crystal & system & method & remark & result \\
\hline
amorphous GaZnO_x (Ga/Zn = 1/2) & Ga atom (neighbours O at 1.83, 1.87, 1.89 and 1.93 Å; nearest metal Zn at 2.76 Å), undefected host, quenched structure no. 7 & DFT-r2SCAN & not checked against measurements; a learned potential made the glass & initial-state Ga 1s core-level shift (CLS) from the mean Ga binding energy in the defect-free film 0.45 eV \\
a-InGaZnO (In:Ga:Zn = 2:1:1) & Ga atom (bonded to 4 O; 3.37 Å from the defect) at an O vacancy holding one H (charge +1; as H on metal; the missing O was bonded to 3 In and 1 Zn; nearest metals In at 2.0 Å, Zn at 2.0 Å, In at 2.3 Å, In at 2.4 Å and Ga at 3.2 Å) & DFT-r2SCAN & not checked against measurements; a learned potential made the glass; without the cell's charged background, about 0.2 eV higher per unit of positive charge; with the core hole its sign may differ & initial-state Ga 1s core-level shift (CLS) from the mean Ga binding energy in the defect-free film 0.03 eV; defect-induced initial-state shift in the Ga 1s binding energy of the same atom 0.04 eV \\
amorphous Ga-Zn oxide (Ga:Zn = 5:1) & Ga atom (bonded to 4 O; to 5 O without the defect; 2.70 Å from the defect) at an O vacancy (charge +2; the missing O was bonded to 3 Ga; nearest metals Ga at 2.0 Å, Ga at 2.1 Å, Ga at 2.7 Å, Ga at 2.9 Å and Ga at 3.3 Å) & DFT-r2SCAN & not checked against measurements; a learned potential made the glass; includes a lasting rearrangement of the glass; without the cell's charged background, about 0.2 eV higher per unit of positive charge; with the core hole its sign may differ & initial-state Ga 1s core-level shift (CLS) from the mean Ga binding energy in the defect-free film 0.19 eV; defect-induced initial-state shift in the Ga 1s binding energy of the same atom 0.25 eV \\
amorphous InGaO_x (In/Ga = 1/2) & Ga atom (bonded to 5 O; 2.36 Å from the defect) at an O vacancy holding two H (charge +2; as one H on metal and a hydroxyl; the missing O was bonded to 1 In and 2 Ga; nearest metals Ga at 1.9 Å, In at 2.2 Å, Ga at 2.5 Å, Ga at 2.8 Å and Ga at 3.6 Å) & DFT-r2SCAN & not checked against measurements; a learned potential made the glass; without the cell's charged background, about 0.2 eV higher per unit of positive charge; with the core hole its sign may differ & initial-state Ga 1s core-level shift (CLS) from the mean Ga binding energy in the defect-free film 0.00 eV; defect-induced initial-state shift in the Ga 1s binding energy of the same atom 0.32 eV \\
amorphous Ga2O3 & Ga atom (bonded to 4 O; 3.45 Å from the defect) at interstitial H (charge +1; as a hydroxyl; nearest metals Ga at 2.4 Å, Ga at 2.4 Å, Ga at 2.5 Å, Ga at 2.5 Å and Ga at 2.6 Å) & DFT-r2SCAN & not checked against measurements; a learned potential made the glass; without the cell's charged background, about 0.2 eV higher per unit of positive charge; with the core hole its sign may differ & initial-state Ga 1s core-level shift (CLS) from the mean Ga binding energy in the defect-free film 0.07 eV; defect-induced initial-state shift in the Ga 1s binding energy of the same atom 0.12 eV \\
amorphous Ga-Zn oxide (Ga:Zn = 1:1) & Ga atom (bonded to 4 O; 3.77 Å from the defect) at an O vacancy (charge 0; the missing O was bonded to 2 Ga and 1 Zn; nearest metals Ga at 1.5 Å, Ga at 1.7 Å, Zn at 2.5 Å, Ga at 3.5 Å and Ga at 3.8 Å) & DFT-r2SCAN & not checked against measurements; a learned potential made the glass; with the core hole its sign may differ & initial-state Ga 1s core-level shift (CLS) from the mean Ga binding energy in the defect-free film 0.24 eV; defect-induced initial-state shift in the Ga 1s binding energy of the same atom 0.14 eV \\
a-InGaZnO (In:Ga:Zn = 2:1:3) & Ga atom (bonded to 5 O; 2.34 Å from the defect) at interstitial H (charge -1; as a hydroxyl; nearest metals Ga at 2.3 Å, In at 2.7 Å, Zn at 2.7 Å, In at 2.9 Å and In at 3.0 Å) & DFT-r2SCAN & not checked against measurements; a learned potential made the glass; the structure isn't a minimum in HSE06; it may ionize in a larger cell; metals trap two of the electrons, and in HSE06 such forms are almost never as stable as charge +1; without the cell's charged background, about 0.2 eV higher per unit of positive charge; with the core hole its sign may differ & initial-state Ga 1s core-level shift (CLS) from the mean Ga binding energy in the defect-free film 0.21 eV; defect-induced initial-state shift in the Ga 1s binding energy of the same atom 0.14 eV \\
a-InGaZnO (In:Ga:Zn = 1:4:1) & Ga atom (bonded to 4 O; 3.04 Å from the defect) at an O vacancy (charge +2; the missing O was bonded to 2 Ga and 1 Zn; nearest metals Ga at 2.2 Å, Zn at 2.5 Å, Ga at 2.9 Å, Ga at 3.0 Å and Ga at 3.2 Å) & DFT-r2SCAN & not checked against measurements; a learned potential made the glass; includes a lasting rearrangement of the glass; without the cell's charged background, about 0.2 eV higher per unit of positive charge; with the core hole its sign may differ & initial-state Ga 1s core-level shift (CLS) from the mean Ga binding energy in the defect-free film 0.32 eV; defect-induced initial-state shift in the Ga 1s binding energy of the same atom -0.12 eV \\
a-InGaZnO (In:Ga:Zn = 2:3:1) & Ga atom (bonded to 4 O; 3.55 Å from the defect) at an O vacancy holding one H (charge +1; as H on metal; the missing O was bonded to 2 In and 2 Ga; nearest metals Ga at 1.9 Å, In at 2.3 Å, Ga at 2.5 Å, In at 2.8 Å and Ga at 3.6 Å) & DFT-r2SCAN & not checked against measurements; a learned potential made the glass; without the cell's charged background, about 0.2 eV higher per unit of positive charge; with the core hole its sign may differ & initial-state Ga 1s core-level shift (CLS) from the mean Ga binding energy in the defect-free film -0.03 eV; defect-induced initial-state shift in the Ga 1s binding energy of the same atom 0.08 eV \\
a-InGaZnO (In:Ga:Zn = 3:2:1) & Ga atom (bonded to 4 O; 3.96 Å from the defect) at interstitial H (charge -1; as H on metal; nearest metals Ga at 1.6 Å, In at 2.3 Å, Zn at 2.7 Å, In at 2.8 Å and In at 3.3 Å) & DFT-r2SCAN & not checked against measurements; a learned potential made the glass; usually not the lowest form at this charge; without the cell's charged background, about 0.2 eV higher per unit of positive charge; with the core hole its sign may differ & initial-state Ga 1s core-level shift (CLS) from the mean Ga binding energy in the defect-free film -0.16 eV; defect-induced initial-state shift in the Ga 1s binding energy of the same atom -0.19 eV \\
a-InGaZnO (In:Ga:Zn = 3:1:2) & Ga atom (bonded to 4 O; 3.07 Å from the defect) at an O vacancy with one H 2.0 Å away (charge -1; as H on metal; the missing O was bonded to 3 In; the metals nearest to the vacant site are In at 1.7 Å, In at 1.7 Å, In at 2.2 Å, Ga at 3.6 Å and Ga at 3.6 Å) & DFT-r2SCAN & not checked against measurements; a learned potential made the glass; metals trap two of the electrons, and in HSE06 such forms are almost never as stable as charge +1; without the cell's charged background, about 0.2 eV higher per unit of positive charge; with the core hole its sign may differ & initial-state Ga 1s core-level shift (CLS) from the mean Ga binding energy in the defect-free film 0.02 eV; defect-induced initial-state shift in the Ga 1s binding energy of the same atom -0.08 eV \\
amorphous Ga-Zn oxide (Ga:Zn = 1:5) & Ga atom (bonded to 4 O; 2.43 Å from the defect) at interstitial H (charge -1; as a hydroxyl; nearest metals Ga at 2.4 Å, Zn at 2.6 Å, Zn at 2.7 Å, Zn at 2.8 Å and Zn at 2.8 Å) & DFT-r2SCAN & not checked against measurements; a learned potential made the glass; metals trap two of the electrons, and in HSE06 such forms are almost never as stable as charge +1; includes a lasting rearrangement of the glass; without the cell's charged background, about 0.2 eV higher per unit of positive charge; with the core hole its sign may differ & initial-state Ga 1s core-level shift (CLS) from the mean Ga binding energy in the defect-free film 0.09 eV; defect-induced initial-state shift in the Ga 1s binding energy of the same atom 0.07 eV \\